Simulation summary

r2SCAN predicts that TiO2 (titanium oxide) (P63/mmc) (remark: doubtful) has a directionally averaged hole effective mass (harmonic mean) of 1.478 m_e. Experiment gives TiO2 (anatase, I41/amd) a hole mass of 0.8 m_e.

r²SCAN+rVV10 predicts that PbAl2HfO6 (lead aluminum hafnium oxide) (R32) has a directionally averaged hole effective mass (harmonic mean) of 1.261 m_e.

PBE gives Ge2SiN4 (Cc) (+1.2% shear strain between [100] and [010]) (remark: doubtful) a directionally averaged hole effective mass (harmonic mean) of 1.430 m_e.

PBEsol+D3(BJ) gives H2ZnSO5 (P-1) (-3.6% biaxial strain in the (100) plane, other dimensions held) (remark: doubtful: the differences between the cells may be largely numerical noise or rounding) a directionally averaged hole effective mass (harmonic mean) of 1.711 m_e.

PBE gives LaLuS3 (lanthanum lutetium sulfide) (P21/m) (remark: doubtful) a directionally averaged hole effective mass (harmonic mean) of 0.690 m_e.

SCAN gives ordered Sc0.75In0.25N (P21/m) (+1.5% uniaxial strain along [100], other dimensions held) a directionally averaged hole effective mass (harmonic mean) of 0.747 m_e.

PBEsol predicts that CsRbPb2F6 (P4/mmm) has a directionally averaged hole effective mass (harmonic mean) of 0.344 m_e.

PBE gives ordered Zr0.25Ti0.75O2 (P2/m) a directionally averaged hole effective mass (harmonic mean) of 2.407 m_e.

r2SCAN predicts that GaBP2 (P3m1) has a directionally averaged hole effective mass (harmonic mean) of 0.319 m_e.

PBE predicts that ordered Ge0.6Si0.4 (R3m) (-0.8% biaxial strain in the (0001) plane) has a directionally averaged hole effective mass (harmonic mean) of 0.099 m_e, an energy difference ΔE with respect to the unstrained lattice of 1.721 meV per atom and a mean in-plane stress (negative in compression) of -1.466 GPa.

PBE predicts that CsPbBr2I (Amm2) (+1.5% uniaxial strain along [100]) has a directionally averaged hole effective mass (harmonic mean) of 0.181 m_e.

PBE+D3(BJ) predicts that ordered Mo0.5W0.5S2 (C2/m) has a directionally averaged hole effective mass (harmonic mean) of 0.681 m_e.

AM05 predicts that ZrSiC2 (P3m1) has a directionally averaged hole effective mass (harmonic mean) of 0.614 m_e.

PBE+D3(BJ) gives ordered W0.75Mo0.25S2 (Pmm2) (-0.8% biaxial strain in the (010) plane) a directionally averaged hole effective mass (harmonic mean) of 0.693 m_e, an energy difference ΔE with respect to the unstrained lattice of 2.078 meV per atom and a mean in-plane stress (negative in compression) of -2.434 GPa.

PBEsol gives ordered AlP0.2As0.4Sb0.4 (R3m) a directionally averaged hole effective mass (harmonic mean) of 0.229 m_e.

PBE predicts that GeSi2 (P-3m1) (+2% biaxial strain in the (0001) plane) has a directionally averaged hole effective mass (harmonic mean) of 0.207 m_e, an energy difference ΔE with respect to the unstrained lattice of 9.924 meV per atom and a mean in-plane stress (negative in compression) of 3.571 GPa.

PBEsol predicts that ordered Cd0.25Zn0.75O (Amm2) (remark: doubtful: the gap is so narrow that the bands may be inverted) has a directionally averaged hole effective mass (harmonic mean) of 0.190 m_e.

PBE gives Cd3SeTe2 (P3m1) (-0.5% uniaxial strain along [1-100]) (remark: doubtful: the gap is so narrow that the bands may be inverted) a directionally averaged hole effective mass (harmonic mean) of 0.096 m_e.

PBE gives ordered Sn0.25Ge0.25Si0.5O2 (P1) (remark: doubtful) a directionally averaged hole effective mass (harmonic mean) of 3.367 m_e.

TPSS predicts that CuSbF4 (R-3m) (remark: doubtful) has a directionally averaged hole effective mass (harmonic mean) of 6.555 m_e.

PBE gives CaCO3 (Pnma) (+0.8% biaxial strain in the (001) plane) (remark: doubtful) a directionally averaged hole effective mass (harmonic mean) of 2.903 m_e.

AM05 predicts that ordered In0.5Ga0.375Al0.125N (Pm) (+4.5% shear strain between [001] and [010]) has a directionally averaged hole effective mass (harmonic mean) of 0.236 m_e, an energy difference ΔE with respect to the unstrained lattice of 4.925 meV per atom and a shearing stress of 2.608 GPa.

PBEsol gives In2Ga3B3N8 (Pm) a directionally averaged hole effective mass (harmonic mean) of 0.551 m_e.

WC gives CaPbHf2O6 (calcium lead hafnium oxide) (Pmm2) (remark: doubtful) a directionally averaged hole effective mass (harmonic mean) of 2.117 m_e.

PBE predicts that CuAu-I Ga0.5Al0.5As has a directionally averaged hole effective mass (harmonic mean) of 0.133 m_e.

PBEsol predicts that antifluorite Li2Te has a directionally averaged hole effective mass (harmonic mean) of 0.449 m_e.

PBEsol gives TlGeI3 (R3m) (+1.6% uniaxial strain along [0001], other dimensions held) a directionally averaged hole effective mass (harmonic mean) of 0.096 m_e, an energy difference ΔE with respect to the unstrained lattice of 0.397 meV per atom and a uniaxial stress σ (positive in tension) of 0.236 GPa.

PW91 predicts that ScBN2 (P3m1) has a directionally averaged hole effective mass (harmonic mean) of 0.998 m_e.

PBEsol gives KLaHf2O6 (potassium lanthanum hafnium oxide) (Amm2) (at 8 GPa) (remark: doubtful) a directionally averaged hole effective mass (harmonic mean) of 1.264 m_e.

PBEsol predicts that RbBaI3 (Pnma) (remark: doubtful) has a directionally averaged hole effective mass (harmonic mean) of 0.889 m_e.

PBE+D3(BJ) gives ordered AlSe0.5S0.5 (R3m) a directionally averaged hole effective mass (harmonic mean) of 0.514 m_e, a shear modulus (VRH average) of 20.01 GPa, a modulus of elasticity (Hill average) of 49.76 GPa, an elastic stiffness c11 of 103.1 GPa and an elastic stiffness c12 of 26.89 GPa.

rSCAN predicts that BaPbZr2O6 (barium lead zirconium oxide) (Pmm2) (-1.5% biaxial strain in the (001) plane) (remark: doubtful) has a directionally averaged hole effective mass (harmonic mean) of 1.918 m_e.